## Zr3TeS5, 2D form
PBEsol results
remark: doubtful: the cell and its end members may not have kept one structure
mixing energy relative to isostructural ZrTe2 and ZrS2 sheets: 2.836 meV per atom